Computed values

Task: estimate the r²SCAN+rVV10 result for C12H8O3 (P-1).
Answer: CBM effective mass 2.00 m_e

Q: What does r²SCAN+U+rVV10 give for Cl₄FeRa (No. 98)?
A: The CBM effective mass is 47.00 m_e.

Task: estimate the DFT (r2SCAN) result for LiO₂Pd (No. 2).
Answer: CBM effective mass 2.50 m_e

Q: What does DFT (r2SCAN) give for Rb2ZnSnF6 (Fm-3m)?
A: The CBM effective mass is 0.72 m_e.

Q: What does r²SCAN+rVV10 give for BaPbSe₄Sn₂ (No. 10)?
A: The CBM effective mass is 0.16 m_e.

Task: estimate the DFT (r2SCAN) result for GeHgO₅Sn (No. 15).
Answer: CBM effective mass 0.29 m_e

Task: estimate the DFT (r2SCAN) result for Cs₂F₆Si (No. 225).
Answer: CBM effective mass 0.53 m_e

Task: estimate the r²SCAN+U+rVV10 result for BrCl₃Mn₂ (No. 12).
Answer: CBM effective mass 1.90 m_e

Task: estimate the DFT (r2SCAN) result for CrTi3(PO4)6 (R3).
Answer: CBM effective mass 30.00 m_e

Q: What does DFT (r2SCAN) give for Sr3Sc2TeO9 (P-3m1)?
A: The CBM effective mass is 1.10 m_e.

Task: estimate the r²SCAN+rVV10 result for C24H12 (P21/c).
Answer: CBM effective mass 4.40 m_e

Q: What does r²SCAN+U give for CaMo2O4 (Pnma)?
A: The CBM effective mass is 3.90 m_e.

Q: What does r²SCAN+rVV10 give for B₂CaH₁₃N₃ (No. 14)?
A: The CBM effective mass is 1.50 m_e.

Q: What does r²SCAN+U give for CaFeNi₂O₁₂P₃ (No. 74)?
A: The CBM effective mass is 41.00 m_e.

Q: What does r²SCAN+rVV10 give for TlScP2S6 (Fdd2)?
A: The CBM effective mass is 5.30 m_e.

Q: What does DFT (r2SCAN) give for F₆In₃Sc (No. 69)?
A: The CBM effective mass is 0.43 m_e.